crystal, symmetry, functional, first-step mass loss due to S release [%]
AlGeS, R-3m, r²SCAN, 24.3
AcLuS3, Pnma, r2SCAN+rVV10, 6.4